DFT results

r2SCAN+U+rVV10 run on (H3O)Fe2O(AsF6)4F (space group Pmc21) finished: calculated direct band gap = 3.11 eV
r2SCAN+U run on inverse spinel CuFe2O4 (space group Imma) finished: calculated direct band gap = 1.72 eV
r2SCAN+rVV10 run on Ag3InHfO5 (space group P31m) finished: calculated direct band gap = 0.97 eV
HSE run on Fe6WO12 (space group R-3) finished: calculated direct band gap = 3.24 eV
HSE run on ZnSiO3 (space group Cm) finished: calculated direct band gap = 5.29 eV
HSE run on CsNi4As7 (space group R-3) finished: calculated direct band gap = 1.68 eV, bandgap calculated with spin–orbit coupling (SOC) = 1.67 eV
HSE run on TeI2 (space group P42/mnm) finished: calculated direct band gap = 1.54 eV
HSE run on Fe7Al27N34 (space group C222) finished: calculated direct band gap = 2.45 eV
HSE run on Y4N2Se2S (space group C2/m) finished: calculated direct band gap = 2.41 eV
r2SCAN+rVV10 run on ZnGa2SiS6 (space group Fdd2) finished: calculated direct band gap = 3.20 eV
r²SCAN run on NaLi12Ni4CuN6 (space group P-3m1) finished: calculated direct band gap = 0.11 eV
HSE run on Ca2Al5F19 (space group P21/m) finished: calculated direct band gap = 9.37 eV
r2SCAN+rVV10 run on InAsO4 (space group Cmcm), spin-restricted finished: calculated direct band gap = 2.54 eV
r2SCAN+rVV10 run on Ge3S5 (space group P21/c) finished: calculated direct band gap = 2.21 eV
r2SCANh run on SrGa2O3Se (space group P-31c) finished: calculated direct band gap = 4.05 eV, bandgap calculated with spin–orbit coupling (SOC) = 3.71 eV, ρ = 4.95 g/cm3, formation energy with respect to competing phases = 38 meV/atom
r2SCANh run on LiBe2AlO4 (space group R-3m) finished: calculated direct band gap = 9.05 eV, ρ = 3.25 g/cm3, formation energy with respect to competing phases = 36 meV/atom
HSE run on LiScTe2 (space group R-3m) finished: calculated direct band gap = 2.08 eV, bandgap calculated with spin–orbit coupling (SOC) = 0.92 eV
HSE run on LiHg2InS4 (space group I-4) finished: calculated direct band gap = 1.88 eV
HSE run on Rb3AsTeSeS2 (space group P21/c) finished: calculated direct band gap = 2.57 eV, ρ = 3.26 g/cm3, formation energy with respect to competing phases = 26 meV/atom
r2SCAN+rVV10 run on Sn(OH)Br (space group P-421c), spin-restricted finished: calculated direct band gap = 3.33 eV
HSE run on cubic antiperovskite Rb3AuO finished: calculated direct band gap = 1.12 eV
r2SCAN+rVV10 run on HfP2Se7 (space group C2/m) finished: calculated direct band gap = 1.40 eV
r²SCAN run on Rb2SrBeH6 (space group Fm-3m) finished: calculated direct band gap = 3.20 eV
HSE run on AlMoSiO5 (space group Pmc21) finished: calculated direct band gap = 3.38 eV
r2SCANh run on SrGa2O3Cl2 (space group P-3) finished: calculated direct band gap = 4.35 eV, bandgap calculated with spin–orbit coupling (SOC) = 4.17 eV, ρ = 4.57 g/cm3, formation energy with respect to competing phases = 130 meV/atom
HSE run on LiAlTe2 (space group I-42d) finished: calculated direct band gap = 3.12 eV, ρ = 4.00 g/cm3, formation energy with respect to competing phases = -56 meV/atom
r2SCAN+rVV10 run on HfSbPS6 (space group P-1) finished: calculated direct band gap = 1.49 eV
r2SCAN+U run on Mg2VO3 (space group I4/mmm) finished: calculated direct band gap = 2.94 eV
r2SCAN+rVV10 run on Cs2Ag2HgZnAs2 (space group C2/m) finished: calculated direct band gap = 1.87 eV
r²SCAN run on HfGe2N4 (space group C2/m) finished: calculated direct band gap = 2.37 eV
HSE run on GaGe2As (space group Pmn21) finished: calculated direct band gap = 0.96 eV
HSE run on AgInS2 (space group R3m) finished: calculated direct band gap = 1.79 eV; vs experimental value: AgInS2 (chalcopyrite, I-42d): band gap = 1.9 eV